Calculated properties

DD-PBE0 run on substitutional hydrogen on an oxygen site (H_O) in amorphous SnO2 (remark: a learned potential made the glass; not checked against measurements; some of its traps are shallow in r2SCAN, and may ionise in a larger cell; at some sites another trap is over 1 eV lower) finished: standard deviation of the (+1/-1) charge transition level over sites = 0.45 eV, spread (1σ) of the +1/-1 defect transition level over sites, once any downhill hop has occurred in each charge state = 0.50 eV
r²SCAN run on an O vacancy holding one H in amorphous In-Sn-Zn oxide (In:Sn:Zn = 4:1:1) (remark: a learned potential made the glass; not checked against measurements; the RPA puts such levels lower in energy; some of its traps are shallow in r2SCAN, and may ionise in a larger cell; leaves out sites that trap nothing; at some sites another trap is over 1 eV lower) finished: standard deviation of the (+1/-1) charge transition level over sites = 0.37 eV, spread (1σ) of the +1/-1 defect transition level over sites, once any downhill hop has occurred in each charge state = 0.37 eV